Computed values

Formula	Symmetry	Method	Result
LuRhGe	#62	DFT-r2SCAN	interband ε2 (0.5 eV) 38; interband ε2 (0.75 eV) 35; interband ε2 (1 eV) 26; interband ε2 (1.25 eV) 25; interband ε2 (1.5 eV) 20; interband ε2 (2 eV) 13
Pt4Zn3In	#139	DFT-r2SCAN	interband ε2 (3 eV) 11; interband ε2 (5 eV) 6.8
Ca2NiCu3	P63/mmc	DFT-r2SCAN	interband ε2 (3 eV) 7.9; interband ε2 (5 eV) 4.0
Pd5Sn2	#66	DFT-r2SCAN	interband ε2 (0.5 eV) 119; interband ε2 (0.75 eV) 69; interband ε2 (1 eV) 36; interband ε2 (1.25 eV) 27; interband ε2 (1.5 eV) 22; interband ε2 (2 eV) 17
Ba2PdSn2	#12	DFT-r2SCAN	interband ε2 (3 eV) 11; interband ε2 (5 eV) 5.5
TiNbAs	#62	DFT-r2SCAN	interband ε2 (3 eV) 16; interband ε2 (5 eV) 9.7
Ba6P2Br3Cl	C2/m	r2SCAN+rVV10	interband ε2 (0.5 eV) 2.9; interband ε2 (0.75 eV) 1.8; interband ε2 (1 eV) 0.79; interband ε2 (1.25 eV) 0.48; interband ε2 (1.5 eV) 0.36; interband ε2 (2 eV) 0.80
Sc5Rh2Ga5	#71	DFT-r2SCAN	interband ε2 (3 eV) 13; interband ε2 (5 eV) 9.8